VTaMnZnO6 (R3); r2SCAN; maximum local magnetic moment: 4.01 μB; saturation magnetization: 0.00 T
CsCr5S8 (C2/m); r2SCAN; maximum local magnetic moment: 2.75 μB; saturation magnetization: 0.00 T; ferromagnetic stabilization energy relative to the lowest competing magnetic order: -13 meV per magnetic atom
LuThMn2C2 (P4222); PBE; maximum local magnetic moment: 2.25 μB; saturation magnetization: 0.00 T; unsigned degree of spin polarisation at E_F: 0.0 %; ferromagnetic stabilization energy relative to the lowest competing magnetic order: -68 meV per magnetic atom
V2Fe2O7 (P-1); r2SCAN; maximum local magnetic moment: 3.61 μB; saturation magnetization: 0.00 T; ferromagnetic stabilization energy relative to the lowest competing magnetic order: -40.6 meV per magnetic atom
Mo2KTeF5 (P4/mmm); r²SCAN+U; maximum local magnetic moment: 1.98 μB; saturation magnetization: 0.40 T; unsigned degree of spin polarisation at E_F: 100 %; ferromagnetic stabilization energy relative to the lowest competing magnetic order: 11 meV per magnetic atom
Mn3NTe (Pm-3m); r2SCAN; maximum local magnetic moment: 3.73 μB; saturation magnetization: 0.00 T; unsigned degree of spin polarisation at E_F: 0.0 %; ferromagnetic stabilization energy relative to the lowest competing magnetic order: -281 meV per magnetic atom
FeRaF6 (C2/m); r²SCAN+U (remark: the magnetic order is undecided); maximum local magnetic moment: 3.30 μB; saturation magnetization: 0.39 T; ferromagnetic stabilization energy relative to the lowest competing magnetic order: 0.0 meV per magnetic atom
CrSe2 (I-42d); PBE; maximum local magnetic moment: 2.13 μB; saturation magnetization: 0.28 T; unsigned degree of spin polarisation at E_F: 100 %; ferromagnetic stabilization energy relative to the lowest competing magnetic order: 89 meV per magnetic atom
Co2Rb2O5 (R32); r²SCAN+U; maximum local magnetic moment: 2.79 μB; saturation magnetization: 0.00 T; ferromagnetic stabilization energy relative to the lowest competing magnetic order: -444 meV per magnetic atom
CrNa2Se2 (Cmcm); PBE; maximum local magnetic moment: 3.16 μB; saturation magnetization: 0.00 T; ferromagnetic stabilization energy relative to the lowest competing magnetic order: -199 meV per magnetic atom
Al3Ti5Zr (P-6m2); r2SCAN (remark: the magnetic order is undecided); maximum local magnetic moment: 0.27 μB; saturation magnetization: 0.00 T; unsigned degree of spin polarisation at E_F: 0.0 %; ferromagnetic stabilization energy relative to the lowest competing magnetic order: -1 meV per magnetic atom
Fe3CuLi4O8 (R-3m); r²SCAN+U; maximum local magnetic moment: 4.00 μB; saturation magnetization: 1.38 T; ferromagnetic stabilization energy relative to the lowest competing magnetic order: 2.3 meV per magnetic atom